Computed values

orthorhombic Cd3LaMg2 (Amm2) by PET-OMat-S (machine-learned potential) (remark: doubtful: the cell and its end members may not have kept one structure) => ΔH_mix relative to MgLa2 (I4/mmm) and MgCd2 (I4/mmm) -116.8 meV atom⁻¹
orthorhombic CdLaMg (Cmcm) by LDA (remark: doubtful: it includes the strain energy of another functional's geometry) => ΔH_mix relative to MgLa2 (I4/mmm) and MgCd2 (I4/mmm) -192.3 meV atom⁻¹